Computed values

| crystal | space group | functional | theoretical density from the RPA equilibrium volume [g cm⁻³] |
|---|---|---|---|
| SnTiBa4O8 | Cmmm | derived from the RPA on the volume (on PBEsol's orbitals) | 6.33 |
| SnCs2Br2Cl4 | I4/mmm | derived from the RPA on the volume (on PBEsol's orbitals) | 3.95 |